Pd3Bi2S2 [I213], r2SCAN structure by PBEsol + Boltzmann transport with a constant mean free path (remark: the same calculation in r2SCAN missed its lab check) => weak-field ordinary Hall coefficient at 295 K 5.20 ×10⁻¹⁰ m³/C
sylvanite (AgAuTe4), structure optimized with r2SCAN, axes chosen so that c > a > b by r2SCAN + Boltzmann transport with a constant relaxation time (remark: this method missed its lab check on Hall coefficients for a constant mean free path; without dispersion, so weakly bound layers or chains may lie too far apart; its Fermi surface is small, so slight doping could change this greatly; it has a gap, or nearly one, in some functional, so may be no metal; so anisotropic that a polycrystal's value can lie far from the mean) => ordinary Hall coefficient R_0 in the weak-field limit at 295 K, averaged over directions (negative for electron-like carriers) 59.9 ×10⁻¹⁰ m³/C
TiOsP [P-62m], geometry optimized at the r²SCAN level by r2SCAN+SOC + Boltzmann transport with a constant relaxation time (remark: the same calculation in r2SCAN missed its lab check on Hall coefficients for a constant mean free path; a component's sign depends on the scattering that is assumed; so anisotropic that a polycrystal's value can lie far from the mean) => initial slope dρ_H/dB of the ordinary Hall resistivity for B ∥ a at 295 K (negative if electron-like) -0.953 ×10⁻¹⁰ m³/C, weak-field ordinary Hall constant at 295 K for a c-axis field (positive if hole-like) 12.2 ×10⁻¹⁰ m³/C, ordinary Hall coefficient R_0 in the weak-field limit at 295 K, averaged over directions (negative for electron-like carriers) 3.43 ×10⁻¹⁰ m³/C
LaNiIn4 [Cmcm], r2SCAN-optimized geometry with lattice parameters a < c < b by r2SCAN+SOC + Boltzmann transport with a constant relaxation time (remark: the same calculation in r2SCAN missed its lab check on Hall coefficients for a constant mean free path; a component's sign depends on the scattering that is assumed) => initial slope dρ_H/dB of the ordinary Hall resistivity for B ∥ a at 295 K (negative if electron-like) 0.790 ×10⁻¹⁰ m³/C, low-field ordinary Hall constant at 295 K for a field applied along the b direction (positive if hole-like) 2.47 ×10⁻¹⁰ m³/C, weak-field ordinary Hall constant at 295 K for a c-axis field (positive if hole-like) 2.17 ×10⁻¹⁰ m³/C, ordinary Hall coefficient R_0 in the weak-field limit at 295 K, averaged over directions (negative for electron-like carriers) 1.81 ×10⁻¹⁰ m³/C